At the PBEsol level, a two-dimensional crystal of PtTe2 shows a nearest-neighbor distance averaged over all atoms of 2.685 Å, a height difference Δz between the highest and lowest atoms of 2.771 Å, a length of lattice vector a of 3.983 Å and a mean bond length between the Pt site and its 6 nearest neighbours of 2.685 Å.